{"formula": "clean strained-Si (001) surface (2×1, −3.0% in-plane strain)", "case": "reaction S (adatom) + Si (top layer) → S (top layer) + Si (adatom) (incorporation of an adatom), 2.22 nm² cell", "xc": "r2SCAN+rVV10", "average S adatom–substrate bond length [angstrom]": 2.17, "⟨r⟩ of the S–host bonds with S embedded in the topmost layer [angstrom]": 2.30}
{"formula": "hydroxylated wurtzite ZnO(0001), with 5.6 bridging OH per nm²", "case": "Cl atom (bonded to 2 F, and to O of the surface) of intact adsorbed ClF3, coverage 0.92 per nm²", "xc": "PBEsol ΔSCF on r2SCAN+rVV10 geometries", "remark": "not checked against measurements; the slab has an unscreened polarization field; partly dissociated, with a bond stretched by over 18%; at best metastable, as a reacted form is lower; a bond of the surface opens; less sure, as electrons probably drifted into a level that the hole pulls down", "Cl 2p3/2 XPS peak shift in binding energy, referenced to Cl with 3 bonded F neighbours in ClF₃ vapour [eV]": -6.24}
{"formula": "the reaction CH3OH* → CH3* + OH* on Mo(110) precovered with 1.1 PhMe per nm²", "case": "1.75 nm² cell", "xc": "r2SCAN+rVV10//rev-vdW-DF2", "remark": "not checked against measurements", "reaction energy at infinite separation of the adsorbed species [eV]": -2.20}
{"formula": "H2 adsorbed on Si-terminated TaSi2(10-12) precovered with 5.2 Cl per nm²", "case": "1.53 nm² cell", "xc": "RPBE//rev-vdW-DF2", "remark": "the same calculation in rev-vdW-DF2 missed its lab check on clean surfaces", "binding energy to the surface (negative if bound) [eV]": 0.01, "adsorption energy difference from the bare surface (positive if weaker) [eV]": 0.00}
{"formula": "unmodified aluminum (111)", "case": "ordered monolayer of the amine C18H39N (R-NH2 → RNH2*, R = octadecyl), 4.15 molecules per nm², 2 per cell", "xc": "optB88-vdW on rev-vdW-DF2 geometries", "remark": "not checked against measurements; noisy by about 0.05 eV", "bare-substrate work function [eV]": 4.21}
{"formula": "a bilayer of SnSSe (S-Sn-Se from the bottom) on ZrS2 in AbC AbC stacking", "case": "sites lettered from the bottom, anions in capitals, strained to a common lattice", "xc": "rev-vdW-DF2", "remark": "not checked against measurements; sensitive to the choice of valence shells", "distance from the top atomic plane of the lower layer to the bottom atomic plane of the upper layer [angstrom]": 2.897}
{"formula": "a-In–Ga–Zn–O with cation ratio In:Ga:Zn = 3:1:2", "case": "O atom (bonded to 3 In and 1 Zn; 2.82 Å from the defect) at an O vacancy holding one H (charge +1; as H on metal; the missing O was bonded to 3 In and 1 Ga; nearest metals Ga at 1.9 Å, In at 2.2 Å, In at 2.3 Å, In at 2.7 Å and Zn at 3.0 Å)", "xc": "HSE06 on r2SCAN geometries", "remark": "such values missed their lab check; a learned potential made the glass", "¹⁷O C_Q [MHz]": -2.44}
{"formula": "m-zirconia", "case": "Ge_{Zr}–F_{O}, in its lowest form at each charge", "xc": "DD-r2SCAN", "remark": "not checked against measurements", "minimum principal component of the elastic dipole tensor, charge state -1, Fermi level at the valence band maximum (positive for expansion) [eV]": 5.6, "intermediate principal value of the elastic dipole tensor (positive = expansive) for charge state -1, Fermi level at the VBM [eV]": 10.8, "most positive principal value of the elastic dipole tensor for charge state -1, Fermi level pinned at the VBM (positive for an expansive defect) [eV]": 13.3}
{"formula": "formation of Si(CH₃)₂(OC(CH₃)(CHC(CH₃)(O)))* and CH₃* from Si(CH₃)₃(OC(CH₃)(CHC(CH₃)(O)))* on the Co(0001) slab", "xc": "rev-vdW-DF2", "remark": "this method missed its lab check; DFT didn't follow the whole path", "barrier height from the adsorbed reactant to the transition state [eV]": 1.19, "TS energy vs. gas-phase reactant [eV]": -0.74}
{"formula": "H₂* + I* → HI* + H* on Mo₅Si₃ (110), Si-terminated surface", "xc": "RPBE//rev-vdW-DF2", "remark": "not checked against measurements", "reaction energy at infinite separation of the adsorbed species [eV]": 1.12}
{"formula": "vacancy-compensated Zn-doped Pca2₁ ZrO₂, Zn on 3.12% of cation sites and vacancies on 1.56% of O sites", "case": "(001) film at +2% biaxial strain, one quasi-random Zr31ZnO63 cell", "xc": "HSE06 on r2SCAN+rVV10 geometries", "remark": "not checked against measurements", "computed VBM–CBM gap (counting any defect levels) [eV]": 5.0}
{"formula": "a shorted capacitor of wurtzite Zn0.67Mg0.33O (0001) between Hf(0001) electrodes", "case": "8 cation planes thick, ordered alloy with zigzag chains of the rarer cation, hcp Hf strained to fit the film, single domain", "xc": "r2SCAN+rVV10", "remark": "not checked against measurements; an interface reacted", "out-of-plane strain ε_33 at the film's midplane (reference: bulk at the same in-plane lattice) [%]": 0.1}